C3Hf2Zr (110) surface (I4/mmm, #139), 6.9 Å thick film
functional: vdW-DF3-opt2
remark: doubtful: it includes the strain energy of another functional's geometry
surface energy per unit area: 2.08 J m-2

CrIr6Ru (P4/mmm, #123)
functional: DFT (PBEsol)
DOS near EF (about ±0.4 eV): 0.941 states/eV per atom
spin polarisation near the Fermi level: 3.53 %
highest spin magnetic moment among all atomic sites: 1.208 μB

CdS2Zn (Pmn2_1, #31)
functional: HSE06 hybrid DFT
computed lowest direct bandgap: 2.558 eV

CsCl-type RuV, Au on the vanadium site, substituted fraction x = 1/16
functional: HSE06 hybrid DFT
DOS near EF (about ±0.4 eV): 0.707 states/eV per atom

NaS2Zr (11-20) surface (R-3m, #166), 3.6 Å thick film
functional: DFT-LDA
E_vac − EF: 3.70 eV

Ba2SrCaSe4 (P2/m)
functional: DFT (PBEsol)
B0: 44 GPa

TiHf2NbO8 (Pmm2), Ta substituting for Hf (site 2 of 2), 1 in 4
functional: DFT (PBEsol)
remark: doubtful
energy of substitution: 2.27 eV

CsBiNb2O7 (Pmc21), neutral O interstitial, 44-atom cell, from the pure elements
functional: vdW-DF-cx
remark: doubtful: it includes the strain energy of another functional's geometry
formation energy E_f: 0.21 eV

Br6K2Ru (C2/m, #12)
functional: PET-OMat-S (machine-learned potential)
volume per atom: 32.6 Å^3/atom

1T-PdSe2 (P-3m1, #164), neutral Pd-on-Se antisite, 27-atom host supercell
functional: rVV10
DOS near EF (about ±0.4 eV): 0.446 states/eV per atom

AsNi4P3Yb2 (Amm2, #38)
functional: DFT-LDA
remark: 4f levels left out
computed Eg: 0.00 eV

CuGa4Pt (101) surface (P4/mmm, #123), 10.1 Å thick film
functional: HISS+SOC
remark: doubtful: it includes the strain energy of another functional's geometry
surface energy per unit area: 1.06 J m-2

AsTa (11-20) surface (P6_3/mmc, #194), 10.0 Å thick film
functional: SOGGA
E_vac − EF: 4.38 eV

GeInS4Y (P2_1, #4), Sc on the Y site, substituted fraction x = 1/4
functional: rMS-RPBEl
computed maximum bandgap in the neighbourhood of the Fermi energy: 1.805 eV
computed E_LUMO − E_HOMO: 1.805 eV

Al4NiPt (P4/mmm, #123)
functional: MACE-MPA-0 (machine-learned potential)
volume per atom: 16.4 Å^3/atom

InMgZn, thin film exposing the (11-20) face, thickness ≈ 9 Å, Sn substituted for the outermost In
functional: HSE06 hybrid DFT
computed Eg: 0.00 eV

HfZrAsP (P-3m1)
functional: MACE-MPA-0 (machine-learned potential)
heat of formation: -1.26 eV/atom

CoGeMn2 (F-43m, #216), Ga on the Co site, substituted fraction x = 1/8
functional: r2SCAN meta-GGA
remark: doubtful: the cells may be in different spin or electronic states, so their differences needn't come from the stated change
a: 5.881 Å
⟨d⟩ from the doped site to its 8 NNs: 2.640 Å
relative change in volume per atom: -3.320 %

O12Pb4TiZr3 (Cm, #8)
functional: MACE-MPA-0 (machine-learned potential)
B0: 110 GPa

CNTi2W2 (100) surface (I-4m2, #119), 8.4 Å thick film
functional: optPBE-vdW
E_vac − EF: 4.15 eV

HfMo4N8W3 (Pm, #6), O on the N site (site 2 of 8), substituted fraction x = 1/16
functional: HSE12
DOS near EF (about ±0.4 eV): 0.228 states/eV per atom

SrAgVTe3 (P21/m), (100) surface, 7.6 Å film
functional: DFT-LDA
DOS near EF (about ±0.2 eV): 0.686 states/eV per atom
spin polarisation near the Fermi level: 97.70 %
highest spin magnetic moment among all atomic sites: 1.949 μB

Pt2S2SeTe (Cm, #8)
functional: r2SCAN+rVV10
a: 12.41 Å
b-axis lattice constant: 3.709 Å
unit cell dimension c: 12.52 Å

Au5CuY8Zn2 (I4/mmm, #139)
functional: HSE06 hybrid DFT
remark: doubtful: it includes the strain energy of another functional's geometry
alloy formation enthalpy from the P4/mmm parent compounds Y4Au3Zn and Y4Cu3Zn: -5.344 meV/atom

C2Hf3N3Ti2 (Imm2, #44)
functional: r2SCAN meta-GGA
heat of formation: -1.61 eV/atom

AgTi2 (I4/mmm, #139), Na on the Ti site, substituted fraction x = 1/18
functional: HSEsol
DOS near EF (about ±0.4 eV): 0.426 states/eV per atom

Cd2P4SiSn (Ama2, #40)
functional: PET-MAD-S 1.6 (machine-learned potential)
elastic Debye temperature θD: 308.0 K

AlCrSe3 (Cmc2_1, #36), 2D sheet, 2L
functional: rVV10
net magnetic moment μ: 0.60 μB per atom

alpha-O3W (P4/ncc, #130), Ru on the W site, substituted fraction x = 1/8
functional: HSE06 hybrid DFT
remark: doubtful
computed maximum bandgap in the neighbourhood of the Fermi energy: 0.830 eV
lab value: undoped O3W (γ, monoclinic I): band gap = 2.6 eV (298 K)

Mn4Sn4Y3 (Immm, #71)
functional: PBEsol+DMFT
maximum PM-phase persistent d-shell moment: 3.581 μB
largest instantaneous d-electron local moment: 3.708 μB

WRh2 (Pnma), (010) surface, 4.3 Å film
functional: DFT (PBEsol)
E_vac − EF: 5.06 eV

Fe, (0001) film, about 8 Å thick, with Ni for the outermost Fe
functional: DFT (PBEsol)
net magnetic moment μ: 1.51 μB per atom